{"compound": "HfCl4 on clean Si(111)-(2×2) with adatoms and rest atoms", "system": "molecular adsorption, coverage 0.65 nm⁻²", "method": "r²SCAN+rVV10", "remark": "partly dissociated, with a bond stretched by over 18%; at best metastable, as a reacted form is lower in r2SCAN+rVV10", "deformation energy of the surface [eV]": 0.34, "deformation energy of the adsorbate [eV]": 2.78, "interaction energy of the deformed adsorbate and surface [eV]": -4.34, "nonlocal dispersion term of the adsorption energy [eV]": -0.43, "zero-point energy change on adsorption [eV]": 0.01, "highest harmonic wavenumber of the adsorbate [cm-1]": 385}
{"compound": "atomic F adsorbed on aminated monoclinic HfO2(001), with 3.8 bridging NH2 and 3.8 bridging OH per nm²", "system": "surface coverage 0.95 /nm²", "method": "r²SCAN+rVV10", "remark": "the surface is metastable, as it has a lower form; a bond of the surface opens", "deformation energy of the surface [eV]": 3.17, "interaction energy of the deformed adsorbate and surface [eV]": -6.48, "nonlocal dispersion term of the adsorption energy [eV]": -0.08, "zero-point energy change on adsorption [eV]": 0.06, "highest harmonic wavenumber of the adsorbate [cm-1]": 401}
{"compound": "tricarbonyl(2,3-dimethylbutadiene)ruthenium adsorbed on amorphous SiO2 with 2.1 OSiMe3 and 2.1 OH per nm²", "system": "molecular adsorption, coverage 0.69 nm⁻²", "method": "r²SCAN+rVV10", "remark": "one small patch, and a learned potential made the glass; the surface is metastable, as it has a lower form", "deformation energy of the surface [eV]": 0.02, "deformation energy of the adsorbate [eV]": 0.01, "interaction energy of the deformed adsorbate and surface [eV]": -0.78, "nonlocal dispersion term of the adsorption energy [eV]": -0.58}
{"compound": "SiCl4 adsorbed on the bare a-Al2O3 surface (a = amorphous)", "system": "molecular adsorption, coverage 0.90 nm⁻²", "method": "r²SCAN+rVV10", "remark": "one small patch, and a learned potential made the glass; at best metastable, as a reacted form is lower in r2SCAN+rVV10", "deformation energy of the surface [eV]": 0.13, "deformation energy of the adsorbate [eV]": 0.04, "interaction energy of the deformed adsorbate and surface [eV]": -0.82, "nonlocal dispersion term of the adsorption energy [eV]": -0.37, "zero-point energy change on adsorption [eV]": 0.02, "highest harmonic wavenumber of the adsorbate [cm-1]": 635}
{"compound": "EtI adsorbed on TiN(111), with a full layer of NH in the places of the next N", "system": "coverage 1.08 per nm², intact", "method": "r²SCAN+rVV10", "remark": "an idealized termination", "deformation energy of the surface [eV]": 0.03, "deformation energy of the adsorbate [eV]": 0.00, "interaction energy of the deformed adsorbate and surface [eV]": -0.47, "nonlocal dispersion term of the adsorption energy [eV]": -0.29}
{"compound": "atomic Cl adsorbed on bare Ru(0001)", "system": "coverage 0.99 per nm²", "method": "r²SCAN+rVV10", "deformation energy of the surface [eV]": 0.04, "interaction energy of the deformed adsorbate and surface [eV]": -4.21, "nonlocal dispersion term of the adsorption energy [eV]": -0.20, "zero-point energy change on adsorption [eV]": 0.03, "highest harmonic wavenumber of the adsorbate [cm-1]": 272}